Calculated properties

MACE-MPA-0 (machine-learned potential) gives neutral V_K in KHg2 (Imma) (24-atom cell, K-rich) a defect formation energy of 1.0 eV.
BLYP gives P_C (next to 1 In and 3 V) in InVC2 (R3m) (25% P) (remark: doubtful: the moment doesn't fit the electron count, so bands are partly filled on this k-mesh) a net spin magnetization integrated over the cell of 0.806 Bohr magnetons and a largest single-site spin moment (m_max) of 0.502 Bohr magnetons.
DFT-PBEsol gives K_Ba in BaH2 (barium hydride) (Fm-3m) (1 in 16) (remark: doubtful: the moment doesn't fit the electron count, so bands are partly filled on this k-mesh) a net spin magnetization integrated over the cell of 0.733 Bohr magnetons and a largest single-site spin moment (m_max) of 0.011 Bohr magnetons.
DFT-PBE predicts that N_O (next to 2 Ge and 1 Si) in GeSiO4 (Cmmm) (1 in 16) has a substitution energy of 4.3 eV.
r2SCANh gives zinc-blende SiGe (F-43m) a computed minimum direct band gap of 2.256 eV.
DFT-HSE06 predicts that the (111) face of cuprite cuprous oxide (7.4 Å film) has a computed minimum direct band gap of 1.914 eV. In the lab, bulk Cu2O (Pn-3m) shows a band gap of 2.17 eV.
DFT-PBEsol predicts that HfSiC2 (P3m1) has a bulk modulus of 173 GPa.
HSE06@PBE gives Cs2PdHgI5Cl (Fmm2) a computed bandgap energy of 1.8 eV.
MACE-MPA-0 (machine-learned potential) predicts that the (10-10) face of NiAs-type chromium antimonide (P63/mmc) (6.7 Å film) has a surface energy σ of 0.8 J m-2.
DFT-PBEsol predicts that the (10-10) surface of Pd2Si (P-62m) (5.6 Å film) (remark: doubtful) has an average DOS within approximately ±0.2 eV of the Fermi level of 0.303 states/eV per atom.
DFT (LDA) predicts that the (110) face of ZrTiN2 (P4/mmm) (6.6 Å film) has an average DOS within approximately ±0.2 eV of the Fermi level of 0.433 states/eV per atom.
DFT-PBEsol gives Lu2Pd2In (P4/mbm) a lattice parameter a of 7.543 Å, a c of 3.574 Å, a D_calc of 11.07 g/cm³, a mean nearest-neighbor separation of 2.806 Å and a minimum nearest-neighbour distance of 2.752 Å.
SCAN gives PtBiTe (P213) an average DOS within approximately ±0.4 eV of the Fermi level of 0.445 states/eV per atom.
DFT-PBEsol gives IrO2 (iridium oxide) (Pa-3) a lattice parameter a of 4.863 Å, a D_calc of 12.95 g/cm³, a mean nearest-neighbor separation of 1.990 Å and a minimum nearest-neighbour distance of 1.990 Å. When IrO2 (tetragonal, P42/mnm) is measured, the density is 11.66 g/cm³.
DFT-PBE predicts that a neutral Li interstitial in AlIn3P4 (P-43m) (32-atom cell, from the pure elements) has a defect formation energy of 0.3 eV.
DFT-PBEsol predicts that the (001) face of rock-salt indium nitride (18.6 Å film) has an average DOS within approximately ±0.2 eV of the Fermi level of 0.051 states/eV per atom.